First-principles data

[PBEsol on HSE06 geometries] Al2O3 on GaN(0001), O vacancy (charge +2; 2.7 Å into the amorphous Al2O3 from the interface at the Ga face (0001) of GaN; nearest its centre are O at 1.4 Å, Al at 1.7 Å and O at 1.8 Å) in a stack (remark: atoms' shifts narrowly missed their lab check; one small model of the interface; the glass has partly ordered; includes a wider rearrangement of the stack; atoms move off their sites): defect-induced O 1s core-level binding-energy shift without final-state effects, for an individual atom 1.4 Å from the defect centre = 1.31 eV, defect-induced Al 2p core-level binding-energy shift without final-state effects, for an individual atom 1.7 Å from the defect centre = 0.51 eV, defect-induced O 1s core-level binding-energy shift without final-state effects, for an individual atom 1.8 Å from the defect centre = 0.72 eV, initial-state Al 2p core-level shift (CLS) in binding energy due to the defect for a single atom at 1.8 Å from its centre (lower in value of 2 inequivalent sites there) = -0.05 eV, defect-induced Al 2p XPS binding energy shift in the initial-state approximation for the one atom of the higher-valued of 2 types located 1.8 Å from the center of the defect = 0.27 eV, defect-induced O 1s core-level binding-energy shift without final-state effects, for an individual atom 1.9 Å from the defect centre = 0.75 eV
[ωB97X-D3(BJ)] gaseous RhO(OH)⁻, quartet, anion of: hydroxooxorhodium: harmonic vibrational frequency of mode 1 of 6 (ascending order) = 147 cm⁻¹, harmonic vibrational frequency of mode 2 of 6 (ascending order) = 150 cm⁻¹, harmonic vibrational frequency of mode 3 of 6 (ascending order) = 490 cm⁻¹, harmonic vibrational frequency of mode 4 of 6 (ascending order) = 598 cm⁻¹, harmonic vibrational frequency of mode 5 of 6 (ascending order) = 843 cm⁻¹, harmonic vibrational frequency of mode 6 of 6 (ascending order) = 3885 cm⁻¹
[r2SCAN+rVV10] amorphous HfO2 with 6.7×10¹⁴ OH/cm², butanoic acid adsorbed, lateral cell area: 1.19 nm² (remark: not checked against measurements; one patch of a glass that a learned potential made): adsorption energy for molecular (undissociated) adsorption, negative if favourable = -1.59 eV
[ωB97X-D3(BJ)] reactant complex of the gas-phase oxygen transfer RhCl3 + N2O → RhOCl3 + N2, calculated as a singlet: interatomic distance R(N-O) for the bond cleaved during the reaction = 1.20 Å, Mayer bond order for the nitrogen–oxygen bond that undergoes cleavage in the reaction = 1.39, Rh–O separation for the bond created by the reaction = 2.26 Å, rhodium-oxygen bond order from Mayer analysis for the bond that the reaction forms = 0.23
[PBE0-D3(BJ)] gaseous SiCl3N(C(CH3)(NCH(CH3)2))(CH(CH3)2): magnitude of the electric dipole moment, μ = 7.10 D, E_HOMO = -7.04 eV, calculated H-L gap = 6.22 eV, zero-point energy = 662.1 kJ/mol, standard entropy S° at 298 K = 568 J/(mol K)
[PBEsol] interstitial nitrogen at the Σ3 (112)[1-10] symmetric tilt GB in NiAl (CsCl structure type), areal solute density 1/0.80 nm⁻² (remark: not checked against measurements): segregation energy at the most stable site, relative to an interstitial site in bulk NiAl (negative = favourable) = -0.65 eV
[HISS] IGZO in P2/m, no. 10, osmium dopant on a gallium site (Os_Ga), ordered-cation model, N↑ − N↓ equivalent to 2 μB at q = +1 and 3 μB at q = 0: configuration coordinate displacement ΔQ for the +1/0 transition = 2.60 amu^½ Å, largest shift in atomic position between the relaxed +1 and 0 charge states = 0.21 Å
[transition-state theory on optB88-vdW//r2SCAN+rVV10] hydroxylated monoclinic ZrO2(-111) with 4.5 bridging OH nm⁻², reaction O-H* + MoOF4 → O-MoF4(OH)*, surface cell area 1.33 nm², p = 10 Pa (remark: r2SCAN+rVV10 missed its lab check on sticking probabilities; includes a rearrangement of the surface; other bonds change too; with estimated vibrations): log10(k/s⁻¹) from the adsorbed state at 250 °C = -1.3
[transition-state theory with Eckart tunneling on ωB97M-V//ωB97X-D3(BJ)] vapor-phase NH3 addition to RuOF4 producing Ru(NH2)(OH)F4 (remark: not checked against measurements; spin-contaminated; needs a change of spin, so may be far slower; may be far slower at low pressure): log10 of the high-pressure-limit rate constant (cm³ molecule⁻¹ s⁻¹) for the triplet pathway at 100 °C = -25.3, log10 of the high-pressure-limit rate constant (cm³ molecule⁻¹ s⁻¹) for the triplet pathway at 200 °C = -22.9, log10 of the high-pressure-limit rate constant (cm³ molecule⁻¹ s⁻¹) for the triplet pathway at 300 °C = -21.1, log10 of the high-pressure-limit rate constant (cm³ molecule⁻¹ s⁻¹) for the triplet pathway at 400 °C = -19.7
[r2SCAN+rVV10] single Cu adatom at a close-packed step on Cu(100) with Sn in every other edge site (remark: this method missed its lab check on metal adatoms; the adatom is metastable, as it's lower once it enters or rearranges the surface; the added element's arrangement is assumed): E_ads at the step foot (vs. free atom, negative = bound) = -3.836 eV
[LDA] anatase TiO2 supercell of 8 formula units with 1 Sc and 1 P substituting for Ti, lowest-energy config. found, zero-stress cell, s.g. Cm, ideal-anatase axes a ≤ b, monodomain, const. strain, 0 K (remark: the same calculation in r2SCAN+rVV10 missed its lab check): dielectric constant along a between fields of ±1 MV/cm = 31.2, a-axis polarisation induced by a field of 1 MV/cm = 2.68 μC cm⁻², stored energy density ∫E dP from 0 to 1 MV/cm along a = 1.33 J/cm³
[r2SCAN+rVV10] β-Si3N4(0001) with 6.0 Cl and 6.0 NH per nm², etch step (*N)2(*NH)SiCl + HCl(g) → (*N)2SiCl2···*NH2 (HCl adding across the Si-N back bond (to *NH)), 1.50 nm² cell: vibrational zero-point correction to ΔE‡ with respect to the pre-reaction adsorption complex = 0.11 eV, zero-point correction to the barrier measured from the separated reactants = 0.14 eV, zero-point energy correction to the adsorption energy prior to reaction = 0.03 eV, zero-point energy correction to the reaction energy relative to the separated reactants = 0.17 eV